Computed values

Q: What does DD-PBE0 on HSE06 geometries give for the (S_As + N_As) complex in GaAs (charge 0, spin 1/2, about Cs symmetry, nucleus: N with 4 Ga at 2.04 to 2.08 Å, part of the defect, 2.08 Å from the atom with the most spin) (remark: this charge is never the stable one; probably depends on the cell's size)?
A: The ¹⁴N isotropic hyperfine coupling constant is 106 MHz, the ¹⁴N anisotropic hyperfine constant b (A∥ = a + 2b) is 1.75 MHz, the C_Q(¹⁴N) is -0.28 MHz and the spin density integrated over the atom's Voronoi cell is 0.082 electrons.

Q: What does transition-state theory with Eckart tunneling on ωB97M-V//ωB97X-D3(BJ) give for the gas-phase silylation Rh(EtCp)(cod) + SiH4 → Rh(SiH3)(cod) + EtCpH (EtCpH: 1-ethylcyclopentadiene, cod: 1,5-cyclooctadiene) (remark: not checked against measurements; part of the path wasn't followed, so the barrier may be higher; a lower saddle may exist)?
A: The base-10 logarithm of the limiting high-pressure rate constant k_∞ in cm³ molecule⁻¹ s⁻¹ at 100 °C is -33.9, the base-10 logarithm of the limiting high-pressure rate constant k_∞ in cm³ molecule⁻¹ s⁻¹ at 200 °C is -29.4, the base-10 logarithm of the limiting high-pressure rate constant k_∞ in cm³ molecule⁻¹ s⁻¹ at 300 °C is -26.5 and the base-10 logarithm of the limiting high-pressure rate constant k_∞ in cm³ molecule⁻¹ s⁻¹ at 400 °C is -24.4.

Task: estimate the r²SCAN with half a core hole result for an O atom (neighbours Ga at 1.89 Å (which has 4 O), Zn at 1.97 Å (3 O), Zn at 2.06 Å (4 O), Zn at 2.28 Å (5 O); 2.22 Å from the defect) at an O vacancy (charge +2; the missing O was bonded to 4 Zn; nearest metals Zn at 2.1 Å, Zn at 2.4 Å, Zn at 2.6 Å, Zn at 3.0 Å and Ga at 3.2 Å) in amorphous GaZnO_x (Ga/Zn = 1/5) (1 eV broadening, energies calibrated against the measured ZnO peak) (remark: such values missed their lab check; a learned potential made the glass; includes a lasting rearrangement of the glass).
Answer: X-ray absorption onset E_onset at the O K edge (0.25 Mb criterion) 532.11 eV, spectral centroid E_c of the oxygen K-edge absorption in the range 528 to 548 eV 538.59 eV, location of the 1st of 2 maxima in the O K-edge absorption cross-section 535.6 eV and O K-edge XAS peak position (peak 2 of 2) 545.0 eV

Q: What does r2SCAN give for cleavage along a (111) plane doped with Sn at Ge sites in Ge (space group Fd-3m) (Sn areal density 1.79 nm⁻², i.e. 1 per 4 in-plane primitive cells, uncharged cell, interlayer spacing 2.46 Å at the cut)?
A: The cleavage stress σ at an opening of 2.2 Å (unrelaxed) is 2.28 GPa.

Task: estimate the HSE06//r²SCAN+rVV10 result for the removal of one surface atom as SCl(g) on Cl-decorated MoS2 single layer, 8.6 Cl adatoms per nm² (simulation cell with a 1.40 nm² cross-section parallel to the surface) (remark: not checked against measurements; a rebuilt layer, which a real surface needn't reach; an upper bound; its electronic state is in doubt).
Answer: lowest-energy removal cost among the sites examined, any ligands taken off the surface 2.86 eV

Task: estimate the binary-encounter-Bethe (BEB) theory on G0W0 levels//ωB97X-D3(BJ) result for gaseous ScH2 (name: scandium dihydride) (remark: not checked against measurements).
Answer: total electron impact ionisation cross-section at 8 eV 0.173 Å², total electron impact ionisation cross-section at 10 eV 0.564 Å², total electron impact ionisation cross-section at 12 eV 1.47 Å², total electron impact ionisation cross-section at 15 eV 2.70 Å², total electron impact ionisation cross-section at 20 eV 4.11 Å² and total electron impact ionisation cross-section at 30 eV 5.44 Å²

Q: What does RPBE ΔSCF on r²SCAN+rVV10 geometries give for a C atom (bonded to O and 2 Co; one of 2 alike) of gaseous dicobalt octacarbonyl (Co2(CO)8) (free molecule)?
A: The C 1s ionization potential (IP, relative to vacuum, aligned to one experimental line) is 293.03 eV and the C 1s BE shift from C with 4 bonded H neighbors in CH4 vapor is 2.19 eV.

Task: estimate the HSE06 on r²SCAN geometries result for In2O3 (Ia-3) with I on 4.17% of the O sites (1.9×10²¹ cm⁻³) (periodic array of neutral dopants, at the undoped r2SCAN lattice, no spin-orbit coupling) (remark: not checked against measurements).
Answer: rigid-band Fermi level above the CBM of the pristine host at the same electron density 1.708 eV and electronic density of states at E_F from the undoped band structure, rigidly filled with the same number of conduction electrons 2.3e+21 per eV per cm³

Task: estimate the r2SCAN result for interstitial Na at the core of the 90° Shockley partial dislocation with Si core atoms in SiC (space group F-43m) (Burgers vector 1/6⟨112⟩, line along ⟨110⟩, glide plane (111), core structure: glide set, with the double-period reconstruction, one defect per 12.3 Å of line).
Answer: shortest interatomic distance to Na at the core in charge state +1 2.17 Å, Loewdin partial charge of the sodium atom at the dislocation core, for overall defect charge +1 0.80 e, distance from the dislocation core center to the most stable site, q = +1 1.6 Å and excess Voronoi volume, in the undecorated dislocation core, of the lowest-energy site for defect charge +1 5.3 %

Q: What does PBE0-D3(BJ)//ωB97X-D3(BJ) give for the gas-phase addition MoO2Br2 + SiCl(CH3)3 → MoO(Si(CH3)3(O))Br2Cl (remark: not checked against measurements)?
A: The H(TS) − H(separated reactants) at 298 K on the singlet (S = 0) surface is 82.3 kJ mol⁻¹.

Task: estimate the RPBE//r²SCAN+rVV10 result for the reaction AlI* + 2 F* → Al vacancy + AlF2I(g) at a top Al atom (originally bonded to 3 F and 3 O) on fluorinated α-phase Al2O3(0001) with 10.2 F per square nanometre (rebuilt surface structure, A_cell = 1.37 nm²) (remark: not checked against measurements; the surface has many rebuilt forms, and lower ones may exist).
Answer: etch product desorption energy 2.95 eV

Task: estimate the RPBE//r²SCAN+rVV10 result for the reaction Ge2H5* + H* → GeH2* + GeH4(g) (elimination from an adsorbed fragment; the group's GeH3 leaves with the other site's H, and its Ge atom bonds to that site) at the two atoms of one dimer (Si-Ge2H5 and Si-H) on otherwise hydrogen-terminated Si(001)-2×1 surface (calculated in a cell of 2.36 square nanometers) (remark: not checked against measurements; a higher saddle may lie on the way; other bonds change too; the saddle covers only part of the step).
Answer: reverse barrier from the adsorbed products 1.00 eV

Q: What does r²SCAN+rVV10 give for a free-standing (110) film of 8 cation layers cut from tetragonal (P42/nmc) HfO2 (indexed on a 3.6 × 3.6 × 5.2 Å cell, in-plane lattice relaxed, with areas as cut, bare) (remark: not checked against measurements; the k-mesh can miss a band edge)?
A: The E_vac − E_CBM(bulk) at the surface with the higher vacuum level is 3.24 eV and the bulk-referenced electron affinity (lower-vacuum-level side) is 3.15 eV.

Task: estimate the HSE06 (relaxed in HSE06) result for oxygen interstitial (O_i) in a-In-Ga-Zn-O with In:Ga:Zn = 1:3:2 (remark: a learned potential made the glass; not checked against measurements; it may sooner change its charge at most sites; a lower hop is often missed).
Answer: standard deviation over sites of the lowest single-hop barrier (charge 0, the O-O bond passes to another pair of O) 0.23 eV

Q: What does r²SCAN+rVV10 give for the ligand transfer F* + TiCl4 → Cl* + TiFCl3, which hands Cl to a top Mg atom (originally bonded to 5 F) on MgF2(110) (simulation cell with a 1.58 nm² cross-section parallel to the surface) (remark: this method missed its lab check on barriers; no saddle was found; the ligand ends on another atom)?
A: The intrinsic activation energy (relative to the adsorbed reactant) is 1.61 eV.

Q: What does PBEsol give for a single ruthenium adatom at an A-type step, with its square microfacet, on Re(0001)?
A: The energy change for attachment to the step from the lower terrace, relative to the terrace site is -1.205 eV.

Task: estimate the r²SCAN+rVV10//rev-vdW-DF2 result for the reaction CN* → C* + N* on Ru/Si-terminated CsCl-type RuSi(110) precovered with 14.4 Si per nm² (0.97 nm² cell) (remark: not checked against measurements; the surface itself rearranges; an adsorbed state may be short-lived).
Answer: reaction energy E_rxn, non-interacting separate adsorbates -1.35 eV

Task: estimate the harmonic transition-state theory on RPBE//rev-vdW-DF2 result for SiF3I* dissociation to SiF2I* and F* on NiSi(010) with mixed Ni/Si termination (indexed with b < a < c) (remark: the path may rise further; only an estimate, as no saddle converged; the reactant is unbound in this method, so this means little).
Answer: log10(k_1/s⁻¹), forward step, T = 200 °C 7.0, log10(k_1/s⁻¹), forward step, T = 300 °C 7.9 and log10(k_1/s⁻¹), forward step, T = 400 °C 8.5

Q: What does r²SCAN on HSE06 geometries give for Mg on Si's site next to interstitial Li in alpha-quartz SiO2 (space group P3221) (charge 0, spin 1/2, about C1 symmetry, nucleus: Mg with 4 O at 1.83 to 1.99 Å and 1 Li at 2.60 Å, part of the defect, 1.99 Å from the atom with the most spin)?
A: The e²qQ/h for ²⁵Mg is -15.4 MHz and the spin density integrated over the atom's Voronoi cell is -0.005 electrons.

Task: estimate the HSE06-D3(BJ)//r²SCAN+rVV10 result for the etch step *Al + *NH + HCl(g) + H2O(g) → *Al-Cl + *NH-H + H2O(g) (HCl splitting its H-Cl bond over Al and NH, with H2O as the proton's relay) on AlN(10-10) with each topmost Al capped by one OH and each topmost N by one H (computational cell spanning 0.93 nm² in the surface plane) (remark: the surface is metastable, as it has a lower form).
Answer: computed E_gap (thin slab, incl. surface states, before reaction) 5.85 eV, slab HOMO energy vs. vacuum before the reaction step -7.55 eV, lowest unoccupied orbital energy of the initial slab on the absolute vacuum scale -1.69 eV, computed electronic gap of the thin product slab (surface states included, no gas-phase products present) 5.76 eV, highest occupied energy level of the slab relative to vacuum after the reaction step and removal of any gaseous product -7.84 eV and position of the slab's lowest empty electronic level after the step and loss of any gaseous product (vacuum level set to zero) -2.08 eV

Task: estimate the LDA result for the P21/c monoclinic phase of Hf0.5Zr0.5O2 with Sn dopants occupying 6.25% of cation sites (in-plane lattice fixed to the polar phase's (111) plane at -2% biaxial strain, most stable orientation of this phase, one Hf15Zr15Sn2O64 special quasirandom structure) (remark: not checked against measurements; the monoclinic phase is strongly distorted).
Answer: one third of the trace of the static dielectric tensor at fixed strain 21.1, static relative permittivity perpendicular to the film, strain fixed, long axis ~55° and twofold axis ~55° from the normal, normal in its acute angle 20.3, average high-frequency dielectric constant ε_∞ 5.11, smallest eigenvalue of the static ε_r tensor at zero strain change 15.8, middle principal static relative permittivity at fixed strain 20.5 and highest principal static k value at fixed strain 26.9

Task: estimate the rev-vdW-DF2 result for SiH2I adsorbed on Si-terminated IrSi(011) (axes b < a < c) precovered with 8.9 Cl per nm² (1.57 nm² cell) (remark: this method missed its lab check on clean surfaces; an adsorbed state may be short-lived).
Answer: ΔΔE_ads vs. clean surface (positive = weaker binding) 0.38 eV

Task: estimate the HSE06 ΔSCF result for an added F atom (bonded to 1 Si at 1.68 Å; 2.4 Å into the amorphous SiO2 from the interface at the Si face (0001) of 4H-SiC) at a regular C-C bond with added 2 F (charge -2; 0.2 Å into the amorphous SiO2 from the interface at the Si face (0001) of 4H-SiC) in a stack of SiO2 on the polar planes of SiC (4H polytype, model 4) (remark: atoms' shifts narrowly missed their lab check; one small model of the interface; the passivant doesn't stay bonded at the defect).
Answer: F 1s core-electron binding energy (CEBE) from the 4H-SiC VBM, with one-line calibration to experiment 681.19 eV

Q: What does all-electron r²SCAN ΔSCF on r²SCAN+rVV10 geometries give for a C atom (bonded to 2 H and 2 C; C-C 1.51 to 1.52 Å) of gaseous butanol (BuOH) (free molecule)?
A: The C 1s BE shift from C with 4 bonded H neighbors in CH4 vapor is -0.37 eV.

Q: What does transition-state theory on RPBE//r²SCAN+rVV10 give for the etch step *OH + *OH → *O + H2O(g) (H2O forming from OH and a neighbouring OH; once the site has reacted with 2 HF) on bare IrO2(110) (1.20 nm² cell) (remark: not checked against measurements; its electronic state is in doubt; the initial surface may have a lower form; the products lie above the transition state)?
A: The base-10 logarithm of the rate constant over the barrier, in s⁻¹, at 25 °C is -22.1, the base-10 logarithm of the rate constant over the barrier, in s⁻¹, at 250 °C is -6.6 and the base-10 logarithm of the rate constant over the barrier, in s⁻¹, at 600 °C is 1.7.

Task: estimate the r²SCAN+rVV10 result for La-doped polar orthorhombic ZrO2 (Pca2₁) with La on 6.25% of cation sites and charge-compensating vacancies on 1.56% of O sites ((111) film, +2% biaxial strain, Zr30La2O63 SQS cell, homogeneous polarization switching via the tetragonal phase) (remark: this method missed its lab check; the tetragonal structure is distorted; real films switch at far lower fields).
Answer: ideal coercive field from the steepest point of the switching energy profile, forward 14.3 MV/cm and theoretical intrinsic coercivity from the steepest slope of the polarization-reversal path, backward 4.4 MV/cm

Task: estimate the r²SCAN+rVV10 result for one CH4 molecule in amorphous-phase As2Se3 (guest in the most stable position of one cell, its centre 2.97 Å from the nearest atom of the empty glass, nearest guest–host pair H–Se at 2.78 Å) (remark: not checked against measurements; a learned potential made the glass).
Answer: E(host + dissolved gas) − E(host) − E(free gas) -0.12 eV and zero-point vibrational energy (ZPVE) correction to the solution energy 0.05 eV

Task: estimate the binary-encounter-Bethe (BEB) theory on G0W0 levels//ωB97X-D3(BJ) result for gaseous OH (name: hydroxyl radical) (remark: not checked against measurements).
Answer: total electron impact ionisation cross-section at 15 eV 0.0654 Å², total electron impact ionisation cross-section at 20 eV 0.400 Å², total electron impact ionisation cross-section at 30 eV 1.02 Å², total electron impact ionisation cross-section at 50 eV 1.67 Å², total electron impact ionisation cross-section at 70 eV 1.92 Å² and total electron impact ionisation cross-section at 100 eV 1.99 Å²

Task: estimate the RPBE//r²SCAN+rVV10 result for initially clean Ru(10-10) after adsorption of 1.1 Cl atoms per nm² (simulation cell with a 0.92 nm² cross-section parallel to the surface) (remark: its electronic state is in doubt; r2SCAN+rVV10 missed its lab check on level shifts; r2SCAN+rVV10's magnetism here may be an artefact).
Answer: work function 4.78 eV and ΔWF vs. unmodified surface 0.21 eV

Task: estimate the r2SCAN result for one He atom captured by the C monovacancy in WC (space group P-6m2) (He with 4 W and 1 C neighbors).
Answer: closest He-W contact 1.88 Å, closest He-C contact 2.16 Å and d(He–V_C) with the vacancy at the nearest ideal C site 0.80 Å

Task: estimate the rev-vdW-DF2 result for *SiI2N(CH3)2 → *N(CH3)2 + *SiI2 on the Si-terminated (110) facet of Mo5Si3 (remark: not checked against measurements).
Answer: reaction energy E_rxn, non-interacting separate adsorbates -0.69 eV

Q: What does PBEsol ΔSCF on r²SCAN+rVV10 geometries give for a C atom (in C6H16NSi; bonded to 3 H and C; one of 4 alike) of reacted SiH3(NiPr2) (split into C6H16NSi (on Cu) and H (on Cu)) on adsorbate-free Cu (100) facet (θ = 0.99 nm⁻²) (remark: its lab check passed, but had no case like this; other products may be lower; the hole is probably overscreened in this small cell; a charge-transfer final state, so the main line may lie higher)?
A: The C 1s binding energy (referenced to the Fermi level, calibrated to one measured line) is 284.95 eV.